Simulation summary

crystal	space group	method	result
CaCd2Ni2Zn	#191	r2SCAN meta-GGA	magnetic moment 0.00 Bohr magnetons per atom
BiF4Tl	#11	a learned potential, harmonic, on a structure that the potential relaxed and DFT didn't	lowest Γ-point optical phonon frequency from a machine-learned potential (negative if imaginary) -81 cm^-1; highest Γ-point phonon frequency without LO-TO splitting (machine-learning potential) 410 cm^-1; MLIP-predicted frequency of the softest cell-doubling mode (negative for an unstable mode) -76 cm^-1; frequency of the most unstable phonon mode with a machine-learned interatomic potential (negative, or 0 if all modes are stable) -81 cm^-1; maximum phonon frequency (machine-learning potential) 421 cm^-1